Relaxed structures from a DFT study of interstitial N near the interface of amorphous SiO2 on amorphous InGaZnO4

They can include metastable forms and reference structures, such as a clean host or a free molecule. Learned potentials proposed many of the starting structures, and made any amorphous part.

A periodic cell (Ga20In20NO150Si35Zn20, net moment 1 μB), relaxed in r2SCAN:
246
Lattice="11 0 0 0 11 0 0 0 26.3236" pbc="T T T"
O 4.747 10.305 0.021
O 6.726 1.927 0.409
O 1.586 7.451 0.528
O 4.623 3.763 0.575
Zn 0.431 5.777 0.608
Ga 6.273 0.175 0.688
O 2.148 2.473 0.728
N 10.143 0.996 0.79
Zn 8.714 2.347 0.757
O 2.062 10.328 0.776
In 5.417 5.82 0.95
O 9.527 6.071 0.955
O 6.676 7.504 1.086
O 9.834 9.096 1.168
In 1.131 0.921 1.762
Zn 2.998 3.788 2.014
In 8.617 7.558 1.965
Ga 1.128 8.669 1.97
O 1.086 4.764 2.208
O 9.062 3.383 2.331
O 6.173 10.793 2.445
O 4.367 5.49 2.697
Zn 4.7 9.488 2.785
O 2.816 8.539 2.864
Ga 10.732 3.694 2.971
O 0.021 7.508 3.063
O 0.735 10.25 3.127
O 6.103 2.916 3.156
O 3.612 0.048 3.311
O 0.557 2.104 3.403
Zn 7.919 2.559 3.623
O 3.397 2.871 3.644
O 8.207 8.58 3.718
Ga 5.558 4.547 3.814
Zn 3.755 7.064 3.776
Zn 0.868 5.961 3.947
Zn 7.477 10.352 3.865
In 5.065 1.329 4.009
O 7.055 5.675 3.957
Ga 2.324 10.064 4.138
O 8.648 0.866 4.263
O 5.213 8.29 4.295
O 10.434 4.608 4.59
In 10.709 0.698 4.755
In 10.036 8.245 4.787
O 2.492 6.201 4.941
Zn 6.884 7.44 4.934
Ga 2.621 2.303 5.175
O 6.228 10.982 5.261
O 1.817 0.645 5.405
In 8.429 4.991 5.437
O 4.864 4.692 5.516
O 7.348 3.176 5.611
O 2.665 9.112 5.668
O 10.627 9.898 5.795
O 8.682 7.014 5.886
O 4.317 1.954 5.986
Zn 5.107 9.399 5.972
O 0.267 7.065 6.096
O 1.93 3.62 6.343
Ga 3.222 5.043 6.295
In 7.957 1.259 6.399
O 10.151 1.936 6.365
Zn 10.933 3.725 6.422
Ga 1.974 7.605 6.489
Ga 5.664 3.531 6.77
O 6.266 7.97 6.945
O 9.492 4.822 7.331
In 2.052 10.535 7.261
O 3.09 6.465 7.436
Ga 10.059 6.68 7.494
O 8.208 10.52 7.496
O 4.3 10.181 7.574
Ga 4.556 1.004 7.698
O 6.195 1.855 7.655
O 6.654 4.936 7.676
Zn 10.084 9.863 7.672
O 4.065 3.965 7.944
Ga 7.567 8.839 7.907
O 2.791 1.3 8.249
O 1.625 8.663 8.171
Zn 5.669 6.618 8.342
O 9.273 8.159 8.319
Zn 10.408 1.698 8.392
Ga 2.445 3.086 8.449
O 0.372 0.038 8.47
O 8.539 2.239 8.495
Ga 7.998 4.044 8.636
O 0.599 3.295 8.761
O 0.407 6.191 8.77
Ga 6.873 1.47 9.446
In 2.317 7 9.391
O 4.392 7.645 9.49
O 6.873 9.081 9.611
O 5.078 0.721 9.708
Ga 10.797 4.722 9.658
In 4.797 9.623 9.75
Zn 4.887 4.141 9.873
O 6.666 3.306 9.954
O 8.967 4.93 9.957
Zn 0.961 9.67 9.975
O 3.171 3.071 10.26
O 6.264 6.064 10.445
O 3.464 5.599 10.59
O 2.869 10.13 10.728
O 10.329 10.333 10.824
O 7.707 0.689 10.898
In 3.151 1.145 10.94
In 8.396 9.596 10.914
O 1.396 8.024 11.089
Ga 7.92 5.851 11.235
O 0.545 4.995 11.328
Ga 4.775 6.742 11.324
O 9.778 2.539 11.409
Zn 2.373 4.287 11.53
O 8.955 7.314 11.663
Ga 10.572 0.907 11.788
In 7.752 2.683 11.831
O 1.272 1.605 11.934
O 4.765 8.505 12.038
In 0.147 6.915 12.344
O 5.716 2.513 12.358
Zn 10.594 3.842 12.608
O 7.604 4.662 12.612
In 2.693 8.945 12.711
O 7.57 9.458 12.829
O 3.597 1.107 13.032
O 4.553 5.718 13.086
O 9.919 0.063 13.368
O 2.175 6.872 13.398
Si 5.097 1.531 13.528
O 2.433 4.167 13.46
Ga 5.751 9.193 13.527
O 5.917 0.126 13.644
Zn 7.898 0.212 13.642
O 10.223 5.505 13.634
Zn 8.508 7.887 13.566
O 10.404 8.4 13.675
O 1.363 10.184 13.739
In 5.934 4.215 13.896
Si 3.096 5.621 13.898
In 1.889 2.009 13.966
O 8.203 2.093 13.993
O 10.846 2.681 14.139
Si 10.826 9.901 14.112
O 6.628 7.751 14.411
O 4.057 9.199 14.491
O 5.068 2.522 14.78
Si 9.448 2.539 14.96
Si 9.737 5.44 15.174
O 8.639 6.64 15.409
O 9.057 4.017 15.514
O 6.337 5.287 15.542
O 3.393 5.628 15.491
Si 6.983 6.719 15.626
O 10.347 10.034 15.671
O 2.063 1.981 15.954
O 0.017 5.643 16.124
Si 4.023 9.665 16.059
O 9.682 1.541 16.207
O 5.346 10.571 16.253
O 2.705 10.479 16.488
O 7.867 10.733 16.454
Si 9.469 10.993 16.624
Si 3.563 5.087 17.011
Si 2.434 0.966 17.118
O 4.378 3.716 17.068
O 6.63 7.382 17.056
O 4.194 8.43 17.074
Si 6.482 0.156 17.216
O 6.292 1.756 17.369
O 2.066 4.892 17.628
Si 0.551 5.457 17.622
Si 4.937 2.483 17.915
Si 5.226 7.474 17.865
O 3.761 1.375 17.975
O 4.413 6.09 17.967
O 1.245 0.893 18.217
O 9.895 10.723 18.151
O 0.54 6.946 18.268
O 10.553 4.505 18.486
O 6.418 10.506 18.702
Si 10.886 0.66 19.027
O 10.043 2.02 19.275
O 5.68 8.055 19.32
O 5.323 3.007 19.41
O 2.566 8.11 19.566
Si 10.29 3.531 19.749
Si 1.151 7.328 19.696
Si 5.822 9.585 19.878
O 4.303 9.952 20.332
O 3.051 3.818 20.448
O 0.213 10.963 20.442
O 1.411 5.969 20.523
O 0.144 8.312 20.494
O 0.578 3.49 20.709
Si 4.643 3.747 20.653
O 9.055 4.041 20.695
O 5.113 5.293 20.805
Si 3.287 8.81 20.844
Si 1.748 4.502 21.084
O 6.694 9.768 21.22
Si 0.561 9.658 21.307
O 3.98 7.623 21.72
O 2.132 9.555 21.698
O 4.956 2.946 22.023
Si 4.927 6.349 22.01
Si 8.785 3.868 22.28
O 6.417 6.863 22.296
O 7.531 2.9 22.537
O 8.82 7.887 22.62
O 1.887 4.675 22.681
O 10.755 9.713 22.692
Si 6.686 10.286 22.77
O 6.037 0.76 22.938
Si 6.081 2.362 23.014
O 10.118 3.363 23.038
O 8.451 5.299 23.024
Si 7.765 6.781 23.123
O 8.271 10.443 23.141
O 4.337 5.526 23.303
Si 9.354 9.263 23.295
O 5.963 9.252 23.755
Si 2.892 5.03 23.879
O 5.749 2.87 24.523
Si 10.532 3.426 24.609
O 2.335 6.318 24.707
O 7.498 6.896 24.728
O 2.966 3.671 24.777
O 0.718 2.355 24.851
O 9.565 8.956 24.874
O 2.849 9.047 25.048
O 2.941 0.89 25.129
O 10.872 4.932 25.164
Si 2.24 2.36 25.428
O 9.11 3.169 25.389
In 8.681 5.317 25.59
In 6.129 8.434 25.586
Si 2.758 7.539 25.686
Si 3.142 10.438 25.883
O 10.117 0.21 25.983
Si 5.922 3.233 26.09
O 4.312 7.24 26.146
Si 9.248 9.816 26.192
O 6.868 4.563 26.307
O 7.615 10.076 26.277

A periodic cell (Ga20In20NO150Si35Zn20, net moment 1 μB), relaxed in r2SCAN:
246
Lattice="11 0 0 0 11 0 0 0 26.3236" pbc="T T T"
Si 9.348 10.06 0.116
O 4.767 10.233 0.066
O 7.659 9.919 0.226
O 6.809 1.829 0.347
O 4.78 3.717 0.415
O 9.8 0.527 0.471
N 2.242 2.45 0.519
Zn 8.895 2.146 0.611
Zn 0.542 5.656 0.617
O 1.615 7.376 0.579
Ga 6.299 0.125 0.711
O 2.203 3.741 0.756
O 2.119 10.406 0.781
In 5.454 5.668 0.903
O 9.64 6.004 0.959
O 6.733 7.337 1.148
O 10.054 9.002 1.155
In 8.713 7.517 1.925
Ga 0.917 8.709 1.912
In 1.896 1.044 2.163
O 9.006 3.231 2.205
O 0.864 4.902 2.499
O 6.026 10.809 2.484
Zn 2.742 4.243 2.591
O 4.33 5.453 2.721
Zn 4.571 9.431 2.689
O 2.686 8.5 2.857
Ga 10.575 3.657 3.008
O 10.883 7.55 3.149
O 0.728 10.304 3.124
O 5.977 2.869 3.169
O 0.435 2.066 3.327
O 3.477 10.997 3.333
Zn 7.825 2.486 3.494
O 3.102 2.614 3.545
O 8.124 8.551 3.669
Ga 5.559 4.53 3.826
Zn 3.65 7.051 3.781
Zn 7.372 10.3 3.846
In 5.018 1.241 4.024
O 7.008 5.646 3.995
O 8.543 0.824 4.241
Zn 0.618 6.005 4.158
Ga 2.216 9.896 4.168
O 5.117 8.278 4.26
In 10.633 0.643 4.651
O 10.22 4.507 4.66
In 9.885 8.265 4.838
O 2.419 6.119 4.931
Zn 6.806 7.439 4.867
Ga 2.543 2.218 5.255
O 6.148 10.91 5.28
O 1.734 0.574 5.425
O 4.751 4.578 5.48
In 8.286 4.96 5.541
O 7.238 3.122 5.596
O 2.634 9.03 5.707
O 10.593 9.883 5.804
O 8.584 7.003 5.925
O 4.255 1.892 5.961
Zn 5.022 9.34 5.984
O 0.191 7.012 6.087
O 10.088 1.84 6.346
O 1.847 3.577 6.343
Ga 3.148 4.999 6.307
In 7.904 1.226 6.369
Zn 10.824 3.642 6.419
Ga 1.892 7.557 6.538
Ga 5.603 3.477 6.759
O 6.194 7.941 6.949
In 1.974 10.495 7.274
O 9.429 4.794 7.378
O 3.016 6.411 7.455
Ga 9.995 6.65 7.518
O 8.151 10.485 7.468
O 6.126 1.808 7.649
O 6.611 4.905 7.636
O 4.226 10.137 7.595
Ga 4.494 0.954 7.708
Zn 10.022 9.855 7.676
O 4.003 3.915 7.93
Ga 7.509 8.811 7.898
O 2.728 1.272 8.218
O 1.552 8.62 8.18
O 9.22 8.141 8.326
Zn 10.336 1.654 8.39
Zn 5.648 6.599 8.363
O 0.312 0.002 8.509
O 8.475 2.221 8.483
Ga 2.375 3.047 8.457
Ga 7.941 4.026 8.652
O 0.532 3.255 8.759
O 0.358 6.165 8.775
Ga 6.81 1.46 9.434
In 2.274 6.964 9.415
O 4.342 7.62 9.498
O 6.831 9.079 9.609
O 5.013 0.704 9.715
Ga 10.753 4.69 9.659
In 4.753 9.599 9.765
O 6.601 3.297 9.943
Zn 4.816 4.099 9.867
O 8.926 4.889 9.981
Zn 0.91 9.649 10.006
O 3.105 3.036 10.256
O 6.267 6.091 10.425
O 3.461 5.558 10.59
O 2.828 10.11 10.746
O 7.656 0.684 10.87
In 8.348 9.611 10.916
O 10.295 10.317 10.879
In 3.122 1.121 10.972
O 1.371 8.002 11.093
Ga 7.904 5.848 11.245
O 0.523 4.976 11.32
Ga 4.767 6.726 11.319
O 9.751 2.504 11.424
Zn 2.344 4.268 11.54
O 8.943 7.308 11.667
Ga 10.558 0.887 11.84
In 7.726 2.653 11.832
O 1.256 1.595 11.966
O 4.758 8.501 12.034
O 5.695 2.499 12.354
In 0.127 6.907 12.35
Zn 10.562 3.828 12.601
O 7.583 4.639 12.602
In 2.691 8.933 12.729
O 7.573 9.477 12.848
O 3.589 1.095 13.051
O 4.563 5.718 13.07
O 9.916 0.056 13.429
O 2.18 6.867 13.389
Si 5.091 1.524 13.536
O 2.445 4.17 13.468
Ga 5.754 9.188 13.526
O 10.207 5.493 13.621
Zn 8.508 7.894 13.562
O 5.919 0.126 13.666
Zn 7.899 0.204 13.75
O 10.404 8.39 13.701
O 1.365 10.166 13.754
In 5.934 4.211 13.906
Si 3.111 5.626 13.892
In 1.891 2.024 13.989
O 8.207 2.103 14.021
O 10.85 2.689 14.139
Si 10.833 9.886 14.15
O 6.629 7.724 14.38
O 4.077 9.203 14.503
O 5.07 2.521 14.782
Si 9.462 2.549 14.979
Si 9.758 5.454 15.174
O 8.653 6.646 15.404
O 9.095 4.03 15.543
O 6.362 5.28 15.547
O 3.441 5.655 15.476
Si 6.998 6.717 15.613
O 10.385 10.024 15.718
O 2.092 2.009 15.968
O 0.062 5.702 16.08
Si 4.056 9.671 16.074
O 9.723 1.547 16.216
O 5.395 10.552 16.284
O 2.75 10.51 16.489
O 7.908 10.751 16.457
Si 9.512 0.006 16.656
O 4.395 3.728 17.037
Si 3.61 5.115 16.999
O 6.654 7.412 17.027
Si 2.475 0.993 17.128
O 4.204 8.429 17.082
Si 6.524 0.166 17.238
O 6.321 1.766 17.362
O 2.108 4.964 17.607
Si 0.599 5.537 17.584
Si 4.974 2.517 17.905
Si 5.264 7.492 17.862
O 3.8 1.406 17.986
O 4.479 6.091 17.964
O 1.284 0.908 18.219
O 0.578 7.032 18.22
O 9.925 10.768 18.191
O 10.612 4.564 18.426
O 6.497 10.532 18.731
Si 10.931 0.717 19.047
O 10.104 2.091 19.26
O 5.741 8.072 19.305
O 5.38 3.091 19.371
O 2.615 8.134 19.555
Si 10.386 3.607 19.707
Si 1.165 7.416 19.662
Si 5.889 9.592 19.893
O 4.364 9.971 20.311
O 3.177 4.066 20.42
O 0.177 8.428 20.447
O 0.277 0.059 20.475
O 1.351 6.056 20.5
O 0.71 3.541 20.622
Si 4.758 3.861 20.629
O 9.168 4.176 20.63
O 5.356 5.361 20.824
Si 3.35 8.829 20.829
Si 1.809 4.62 21.047
Si 0.625 9.732 21.315
O 6.739 9.704 21.253
O 4.074 7.646 21.691
O 2.2 9.579 21.683
O 5.014 2.997 21.971
Si 5.063 6.408 22.023
Si 8.854 3.964 22.201
O 7.604 2.972 22.376
O 6.509 6.985 22.413
O 1.93 4.801 22.643
O 10.864 9.793 22.717
O 6.099 0.791 22.791
O 8.947 8.011 22.844
Si 6.781 10.323 22.772
Si 6.184 2.391 22.901
O 10.185 3.424 22.931
O 8.537 5.377 22.984
O 8.366 10.581 23.06
Si 7.884 6.862 23.209
O 4.421 5.55 23.266
Si 9.464 9.457 23.404
Si 2.998 4.984 23.83
O 6.147 9.36 23.886
O 5.955 2.857 24.429
Si 10.612 3.369 24.496
O 3.11 3.484 24.475
O 0.788 2.254 24.599
O 2.473 6.159 24.828
O 7.63 6.884 24.818
O 3.01 0.729 24.963
O 9.71 9.429 24.991
Si 2.326 2.208 25.101
O 10.974 4.836 25.144
O 2.86 8.94 25.097
O 9.214 3.072 25.283
In 8.816 5.234 25.596
In 6.252 8.377 25.671
Si 2.816 7.441 25.768
Si 3.171 10.354 25.872
Si 6.097 3.174 26.006
O 4.38 7.219 26.241
O 7.049 4.48 26.3

A periodic cell (Ga20In20NO150Si35Zn20, net moment 1 μB), relaxed in r2SCAN:
246
Lattice="11 0 0 0 11 0 0 0 26.3236" pbc="T T T"
O 7.639 9.991 0.149
Si 9.333 10.087 0.096
Zn 0.372 5.927 0.252
O 9.787 0.569 0.379
O 6.747 1.91 0.37
O 1.501 7.578 0.434
O 4.683 3.746 0.548
Zn 8.851 2.159 0.591
Ga 6.31 0.18 0.725
O 2.199 2.556 0.737
O 9.481 6.173 0.788
O 2.172 10.517 0.79
In 5.419 5.843 0.866
O 6.607 7.541 1.129
O 9.99 9.071 1.209
N 0.672 4.697 1.758
In 8.598 7.594 1.886
Ga 0.889 8.653 1.938
Zn 3.309 3.767 1.988
In 1.889 1.022 2.192
O 8.887 3.192 2.209
O 1.76 4.972 2.533
O 6.093 10.785 2.484
O 4.493 5.422 2.683
Zn 4.681 9.341 2.716
Ga 10.537 3.58 2.843
O 2.703 8.405 2.815
O 10.947 7.411 3.108
O 0.754 10.217 3.137
O 5.973 2.824 3.184
O 0.393 2.012 3.278
O 3.545 10.872 3.307
O 3.157 2.452 3.45
Zn 7.81 2.401 3.539
Zn 3.687 6.94 3.683
O 8.167 8.527 3.695
Ga 5.677 4.522 3.817
Zn 7.406 10.265 3.892
In 5.026 1.167 4.021
O 7.128 5.636 3.955
Zn 0.801 5.924 4.145
Ga 2.282 9.796 4.117
O 8.578 0.777 4.287
O 5.16 8.186 4.258
O 10.394 4.499 4.511
In 10.681 0.608 4.665
In 9.979 8.197 4.791
Zn 6.86 7.394 4.913
O 2.519 6.194 5.015
Ga 2.598 2.226 5.202
O 6.153 10.857 5.287
O 1.775 0.587 5.39
In 8.451 4.928 5.432
O 4.83 4.579 5.457
O 7.33 3.13 5.575
O 2.702 9.036 5.706
O 10.625 9.836 5.783
O 4.299 1.898 5.938
O 8.665 6.961 5.902
Zn 5.026 9.289 5.971
O 0.267 6.992 6.081
O 10.151 1.852 6.327
O 1.919 3.593 6.282
Ga 3.242 4.999 6.324
In 7.973 1.226 6.391
Zn 10.922 3.634 6.363
Ga 1.984 7.53 6.521
Ga 5.677 3.482 6.738
O 6.245 7.921 6.94
In 2.019 10.496 7.238
O 9.51 4.762 7.309
O 3.113 6.407 7.491
Ga 10.047 6.635 7.489
O 8.201 10.477 7.477
O 6.178 1.807 7.623
O 6.643 4.897 7.645
O 4.273 10.134 7.59
Ga 4.541 0.952 7.675
Zn 10.072 9.818 7.657
O 4.054 3.906 7.913
Ga 7.549 8.804 7.897
O 2.775 1.269 8.2
O 1.607 8.619 8.161
Zn 5.647 6.592 8.346
O 9.257 8.116 8.307
Zn 10.4 1.658 8.365
O 8.528 2.213 8.464
Ga 2.437 3.042 8.458
O 0.354 10.994 8.471
Ga 7.992 4.019 8.616
O 0.596 3.254 8.745
O 0.404 6.158 8.759
Ga 6.851 1.455 9.422
In 2.307 6.975 9.413
O 4.38 7.632 9.511
Ga 10.8 4.686 9.644
O 6.867 9.073 9.604
O 5.057 0.712 9.697
In 4.788 9.611 9.751
O 6.656 3.289 9.928
Zn 4.878 4.119 9.863
O 8.966 4.912 9.928
Zn 0.953 9.662 9.979
O 3.163 3.044 10.252
O 6.274 6.062 10.422
O 3.485 5.566 10.588
O 2.862 10.122 10.742
O 10.329 10.331 10.845
O 7.693 0.685 10.867
In 8.386 9.61 10.907
In 3.162 1.13 10.968
O 1.392 8.017 11.084
Ga 7.931 5.844 11.212
O 0.548 4.983 11.313
Ga 4.788 6.736 11.318
O 9.778 2.525 11.402
Zn 2.374 4.272 11.528
O 8.96 7.307 11.654
Ga 10.583 0.903 11.807
In 7.749 2.66 11.817
O 1.283 1.607 11.946
O 4.776 8.505 12.038
O 5.714 2.517 12.345
In 0.147 6.917 12.339
Zn 10.577 3.847 12.593
O 7.62 4.649 12.585
In 2.704 8.944 12.721
O 7.586 9.474 12.831
O 3.608 1.115 13.052
O 4.577 5.727 13.076
O 9.931 0.07 13.392
O 2.194 6.875 13.381
Si 5.113 1.542 13.531
O 2.459 4.176 13.458
Ga 5.763 9.204 13.522
O 5.937 0.14 13.642
O 10.234 5.51 13.625
Zn 8.514 7.893 13.552
Zn 7.916 0.212 13.702
O 10.41 8.403 13.679
O 1.372 10.177 13.748
In 5.963 4.226 13.892
Si 3.121 5.632 13.889
In 1.901 2.035 13.974
O 8.217 2.11 13.997
O 10.859 2.7 14.126
Si 10.836 9.9 14.128
O 6.633 7.756 14.396
O 4.076 9.225 14.494
O 5.103 2.538 14.778
Si 9.467 2.561 14.958
Si 9.758 5.466 15.169
O 8.651 6.659 15.392
O 9.089 4.04 15.519
O 6.361 5.299 15.538
O 3.423 5.659 15.479
Si 6.997 6.735 15.617
O 10.359 10.039 15.689
O 2.094 2.024 15.956
O 0.039 5.708 16.108
Si 4.047 9.703 16.061
O 9.721 1.562 16.199
O 5.368 10.614 16.25
O 7.887 10.782 16.44
O 2.73 10.521 16.487
Si 9.493 0.022 16.632
Si 3.586 5.13 17.007
O 6.654 7.41 17.042
Si 2.458 1.007 17.122
O 4.383 3.75 17.063
O 4.222 8.47 17.076
Si 6.502 0.2 17.216
O 6.308 1.799 17.377
O 2.084 4.972 17.618
Si 0.572 5.54 17.611
Si 4.953 2.529 17.924
Si 5.256 7.512 17.863
O 3.781 1.415 17.986
O 4.447 6.125 17.961
O 1.258 0.937 18.206
O 9.906 10.782 18.166
O 0.554 7.03 18.255
O 10.576 4.581 18.465
O 6.455 10.541 18.695
Si 10.903 0.732 19.029
O 10.07 2.102 19.259
O 5.72 8.092 19.314
O 5.339 3.077 19.41
O 2.581 8.173 19.562
Si 10.312 3.615 19.734
Si 1.149 7.422 19.691
Si 5.865 9.622 19.878
O 4.346 9.996 20.324
O 3.07 3.976 20.366
O 0.239 0.062 20.452
O 1.371 6.069 20.536
O 0.151 8.422 20.48
Si 4.647 3.837 20.639
O 9.06 4.145 20.644
O 0.6 3.58 20.697
O 5.182 5.356 20.835
Si 3.311 8.871 20.837
Si 1.766 4.604 21.06
O 6.749 9.797 21.212
Si 0.583 9.752 21.316
O 4.006 7.683 21.71
O 2.16 9.627 21.684
O 4.878 3.01 22.012
Si 4.985 6.436 22.02
Si 8.758 3.971 22.223
O 6.471 6.995 22.272
O 7.461 3.054 22.456
O 1.966 4.745 22.652
O 10.803 9.83 22.707
Si 6.737 10.37 22.747
O 6.047 0.833 22.823
O 8.886 8.04 22.829
Si 6.051 2.43 22.953
O 10.064 3.364 22.953
O 8.469 5.413 22.986
O 8.307 10.601 23.125
Si 7.792 6.91 23.152
O 4.394 5.631 23.329
Si 9.42 9.471 23.415
O 6.043 9.356 23.77
Si 2.931 5.132 23.874
O 5.758 2.88 24.485
Si 10.543 3.488 24.502
O 2.34 6.436 24.665
O 7.447 6.946 24.745
O 0.757 2.47 24.809
O 2.977 3.802 24.812
O 10.806 5.056 24.897
O 2.859 9.17 25.038
O 9.705 9.39 24.997
O 3.007 1.015 25.09
Si 2.262 2.456 25.438
O 9.169 3.216 25.353
In 8.644 5.311 25.488
In 6.149 8.514 25.604
Si 2.739 7.661 25.665
Si 3.184 10.564 25.86
Si 5.971 3.213 26.049
O 6.864 4.578 26.241
O 4.276 7.324 26.169
O 4.796 10.368 26.306

A periodic cell (Ga20In20NO150Si35Zn20, net moment 1 μB), relaxed in r2SCAN:
246
Lattice="11 0 0 0 11 0 0 0 26.3236" pbc="T T T"
O 6.904 4.543 0.01
Si 9.347 10.052 0.105
O 7.656 9.968 0.193
O 9.806 0.525 0.397
O 6.773 1.904 0.422
O 1.972 3.051 0.444
O 4.641 3.733 0.547
O 1.568 7.479 0.529
Zn 8.966 2.167 0.605
Zn 0.498 5.734 0.607
Ga 6.33 0.172 0.752
In 5.447 5.811 0.929
O 2.236 10.412 0.865
O 9.587 5.991 0.976
O 6.724 7.447 1.128
N 0.928 2.408 1.153
O 10.027 9.013 1.18
In 8.693 7.527 1.948
Ga 0.913 8.652 1.965
Zn 3.077 3.987 2.088
In 1.877 0.881 2.309
O 9.189 3.091 2.265
O 1.176 4.819 2.292
O 6.039 10.769 2.5
O 4.389 5.42 2.7
Ga 10.875 3.512 2.837
Zn 4.609 9.363 2.769
O 2.66 8.415 2.905
O 10.899 7.446 3.116
O 6.06 2.829 3.179
O 0.719 10.225 3.181
O 3.207 2.48 3.331
O 3.505 10.869 3.421
Zn 7.913 2.451 3.507
O 8.161 8.534 3.699
O 0.68 2.11 3.802
Ga 5.632 4.496 3.812
Zn 3.666 6.967 3.801
O 7.078 5.625 3.904
Zn 7.387 10.271 3.892
In 5.026 1.214 4.02
Zn 0.766 5.898 3.999
O 8.581 0.777 4.277
O 5.152 8.185 4.268
Ga 2.221 9.797 4.256
O 10.384 4.489 4.491
In 10.636 0.561 4.787
In 9.935 8.16 4.842
Zn 6.841 7.377 4.906
O 2.436 6.08 4.965
Ga 2.41 2.173 5.054
O 6.147 10.884 5.296
In 8.46 4.912 5.359
O 1.778 0.441 5.46
O 4.799 4.577 5.454
O 7.307 3.149 5.599
O 2.711 8.917 5.759
O 10.649 9.764 5.832
O 4.153 1.874 5.858
O 8.589 6.927 5.888
Zn 5.017 9.286 5.988
O 0.196 6.941 6.105
O 1.863 3.51 6.288
Zn 10.87 3.61 6.323
Ga 3.171 4.92 6.306
In 7.902 1.221 6.397
O 10.085 1.825 6.392
Ga 1.898 7.463 6.551
Ga 5.668 3.535 6.758
O 6.211 7.923 6.951
O 9.448 4.735 7.301
In 2.013 10.431 7.318
O 8.205 10.446 7.426
O 3.011 6.322 7.483
Ga 10.005 6.58 7.526
Ga 4.461 0.984 7.57
O 6.095 1.829 7.6
O 4.258 10.15 7.585
O 6.597 4.92 7.691
Zn 10.061 9.771 7.699
O 4.009 3.859 7.889
Ga 7.523 8.803 7.892
O 2.74 1.232 8.242
O 1.552 8.569 8.193
O 9.211 8.075 8.308
Zn 10.333 1.626 8.405
Ga 2.371 3.006 8.424
Zn 5.67 6.606 8.398
O 8.448 2.192 8.481
O 0.319 10.965 8.512
Ga 7.965 4.017 8.614
O 0.539 3.215 8.762
O 0.365 6.124 8.79
Ga 6.768 1.472 9.435
In 2.286 6.938 9.427
O 4.346 7.635 9.499
O 6.844 9.104 9.594
O 5.018 0.714 9.719
Ga 10.78 4.645 9.675
In 4.76 9.62 9.742
Zn 4.812 4.09 9.833
O 6.6 3.307 9.933
O 8.945 4.885 9.943
Zn 0.918 9.643 10.026
O 3.1 3.044 10.231
O 6.299 6.138 10.43
O 3.503 5.552 10.594
O 2.832 10.113 10.745
O 7.656 0.705 10.866
In 3.14 1.127 10.95
In 8.345 9.644 10.911
O 10.3 10.325 10.887
O 1.385 7.996 11.098
Ga 7.935 5.852 11.223
O 0.545 4.971 11.331
Ga 4.79 6.738 11.326
O 9.77 2.516 11.415
Zn 2.372 4.265 11.54
O 8.97 7.306 11.667
Ga 10.575 0.898 11.842
In 7.739 2.668 11.812
O 1.273 1.599 11.965
O 4.768 8.509 12.041
O 5.713 2.523 12.361
In 0.136 6.911 12.354
Zn 10.575 3.836 12.607
O 7.609 4.65 12.587
In 2.701 8.94 12.726
O 7.58 9.485 12.84
O 3.605 1.113 13.04
O 4.579 5.735 13.085
O 9.927 0.068 13.432
O 2.192 6.874 13.395
Si 5.104 1.542 13.536
O 2.467 4.177 13.469
Ga 5.762 9.206 13.524
O 10.221 5.501 13.628
Zn 8.514 7.902 13.551
O 5.932 0.143 13.661
Zn 7.91 0.22 13.735
O 10.409 8.398 13.706
O 1.372 10.169 13.758
In 5.957 4.223 13.898
Si 3.125 5.636 13.899
In 1.91 2.035 13.983
O 8.22 2.118 14.012
O 10.865 2.698 14.14
Si 10.84 9.893 14.153
O 6.641 7.755 14.398
O 4.084 9.226 14.503
O 5.078 2.537 14.785
Si 9.473 2.562 14.972
Si 9.762 5.464 15.176
O 8.658 6.657 15.407
O 9.1 4.039 15.541
O 6.364 5.298 15.542
O 3.434 5.664 15.489
Si 7.005 6.732 15.62
O 10.386 10.037 15.721
O 2.098 2.026 15.967
O 0.06 5.71 16.091
Si 4.062 9.703 16.068
O 9.735 1.565 16.214
O 5.387 10.605 16.273
O 7.906 10.786 16.442
O 2.748 10.525 16.493
Si 9.512 0.025 16.648
Si 3.6 5.141 17.017
O 6.665 7.412 17.045
Si 2.474 1.009 17.129
O 4.393 3.759 17.078
O 4.231 8.466 17.081
Si 6.525 0.206 17.224
O 6.321 1.804 17.377
O 2.096 4.989 17.63
Si 0.587 5.566 17.598
Si 4.967 2.534 17.93
Si 5.272 7.519 17.869
O 3.796 1.421 17.993
O 4.462 6.132 17.977
O 1.281 0.925 18.22
O 0.57 7.072 18.21
O 9.914 10.796 18.189
O 10.583 4.621 18.458
O 6.504 10.56 18.711
Si 10.921 0.745 19.04
O 10.105 2.127 19.252
O 5.744 8.112 19.313
O 5.36 3.076 19.417
O 2.602 8.217 19.524
Si 1.17 7.466 19.643
Si 10.344 3.642 19.72
Si 5.892 9.641 19.881
O 4.369 10.03 20.299
O 3.136 4.03 20.433
O 0.252 0.09 20.474
O 1.403 6.103 20.465
O 0.176 8.453 20.454
O 9.094 4.155 20.642
O 0.651 3.613 20.661
Si 4.72 3.861 20.656
O 5.293 5.374 20.818
Si 3.341 8.895 20.804
Si 1.793 4.66 21.038
O 6.747 9.797 21.237
Si 0.613 9.767 21.312
O 4.062 7.702 21.654
O 2.193 9.636 21.671
O 4.969 3.037 22.029
Si 5.048 6.465 21.986
Si 8.805 3.993 22.223
O 6.512 7.017 22.338
O 7.543 3.035 22.489
O 1.921 4.875 22.632
O 10.852 9.819 22.718
O 8.925 8.043 22.83
Si 6.776 10.371 22.771
O 6.084 0.836 22.864
O 10.145 3.461 22.946
Si 6.122 2.437 22.987
O 8.52 5.422 22.985
O 8.358 10.612 23.095
Si 7.854 6.902 23.188
O 4.416 5.655 23.267
Si 9.455 9.475 23.407
Si 2.969 5.151 23.812
O 6.127 9.354 23.824
O 5.824 2.884 24.52
Si 10.576 3.457 24.506
O 0.776 2.358 24.608
O 3.08 3.707 24.574
O 2.426 6.365 24.745
O 7.565 6.912 24.796
O 9.706 9.385 24.993
O 10.943 4.92 25.143
O 2.865 9.116 25.088
O 3.001 1.007 25.23
Si 2.268 2.464 25.207
O 9.17 3.16 25.299
In 8.722 5.274 25.609
In 6.231 8.472 25.646
Si 2.782 7.604 25.737
Si 3.217 10.499 25.92
Si 5.977 3.201 26.101
O 4.334 7.322 26.238
O 4.83 10.352 26.303
